CCF2* dissociation to CCF* + F* at the (100) surface of iridium / RPBE//rev-vdW-DF2 (remark: not checked against measurements) / reaction energy (each species adsorbed separately): -0.15 eV